Computed values

Se at the Sb position (next to 1 Ge and 3 Sn) in SnGeSb2 (R3m, #160) (Se doping level: 25%) was studied in PW91, where its density of states N(E) averaged over approximately EF ± 0.4 eV equals 0.376 states/eV per atom.
Within DFT-LDA, a neutral Zn-on-Zr antisite in ZrZn2Ga (P4/mmm, #123) (32 atoms per supercell) is found to have a density of states N(E) averaged over approximately EF ± 0.4 eV of 0.371 states/eV per atom.
Within r2SCAN+rVV10, osbornite (titanium mononitride) is found to have a density of states N(E) averaged over approximately EF ± 0.4 eV of 0.397 states/eV per atom, a G_Hill of 193.5 GPa, a Young's modulus (Voigt–Reuss–Hill average) of 478.4 GPa, an elastic tensor component C11 of 604.8 GPa, an elastic tensor component C12 of 150.4 GPa and an elastic tensor component C44 of 173.9 GPa. As measured, it has a shear modulus of 210 GPa (polycrystal, 298 K), a Young's modulus of 350 GPa, a C11 of 625 GPa (cubic), a C12 of 165 GPa (cubic) and a C44 of 163 GPa (cubic).
MoCoSi (Pnma) was studied in DFT (PBE), where its density of states N(E) averaged over approximately EF ± 0.4 eV equals 0.834 states/eV per atom, its G_Hill equals 114.4 GPa and its Young's modulus (Voigt–Reuss–Hill average) equals 296.6 GPa.
HfCoNiSi2 (C2/m, #12) was studied in TPSS, where its density of states N(E) averaged over approximately EF ± 0.4 eV equals 0.631 states/eV per atom.
Within r2SCAN meta-GGA, Nb at the Mo position in C15 ZrMo2 (Fd-3m, #227) (Nb doping level: 6.25%) is found to have a density of states N(E) averaged over approximately EF ± 0.4 eV of 0.608 states/eV per atom.
fcc scandium was studied in DFT (PBE), where its density of states N(E) averaged over approximately EF ± 0.4 eV equals 1.874 states/eV per atom, its G_Hill equals 21.62 GPa, its Young's modulus (Voigt–Reuss–Hill average) equals 57.02 GPa, its elastic tensor component C11 equals 70.08 GPa, its elastic tensor component C12 equals 43.53 GPa and its elastic tensor component C44 equals 29.98 GPa. Experimentally, Sc (P63/mmc) has a Young's modulus of 75.2 GPa (298 K). Experimentally, Sc (hexagonal, P63/mmc) has a shear modulus of 29.1 GPa.
A neutral missing Cl atom in vacancy-ordered double perovskite Rb2WCl6 (Fm-3m, #225) (36 atoms per supercell) was studied in vdW-DF-cx (remark: doubtful: the average over energy may be far from the value at the Fermi level itself, and can even change the other way), where its density of states N(E) averaged over approximately EF ± 0.4 eV equals 0.834 states/eV per atom.
Within DFT (PBE), a neutral missing Ba atom in BaCd2Sb2 (P-3m1, #164) (30 atoms per supercell) is found to have a density of states N(E) averaged over approximately EF ± 0.4 eV of 0.286 states/eV per atom.
Within r2SCAN+rVV10, Pt3NiSi4 (Pm) is found to have a density of states N(E) averaged over approximately EF ± 0.4 eV of 0.248 states/eV per atom.
A neutral missing Sn atom (next to 4 Ge) in SnGe (P3m1, #156) (32 atoms per supercell) was studied in MS2, where its density of states N(E) averaged over approximately EF ± 0.4 eV equals 0.257 states/eV per atom.
Within WC, a neutral Zr-on-Ti antisite (site 1 of 2) in ZrTi3Si8 (Cm, #8) (24 atoms per supercell) is found to have a density of states N(E) averaged over approximately EF ± 0.4 eV of 0.266 states/eV per atom.